Computed values

Within r²SCAN+rVV10//rev-vdW-DF2, the reaction MoCp(CO)3* → MoCp(CO)2* + CO* on Mo(110) (remark: this method puts whole depositions too far uphill) is found to have a reaction energy (each species adsorbed separately) of 0.05 eV.